{"formula": "Bi3Ni4Sb", "sg": "P-6m2", "case": "constrained to the Pd4Bi3Sb lattice", "xc": "r2SCAN", "DOS within ~0.2 eV of EF [states/eV per atom]": 0.682}
{"formula": "NbTi3ZrN5", "sg": "I4mm", "case": "+1.2% isotropic strain within the (001) plane", "xc": "LAK", "DOS within ~0.2 eV of EF [states/eV per atom]": 0.396}